First-principles data

When a (0001)-oriented surface of KAlSiO$_{4}$ (P31c) is calculated with r²SCAN+rVV10 (remark: may be polar), the surface formation energy is 1.64 J/m^2.

We ran HSE06 hybrid DFT on CaB$_{6}$O$_{10}$ (P2$_{1}$/c) and found that its calculated smallest direct gap is 7.70 eV.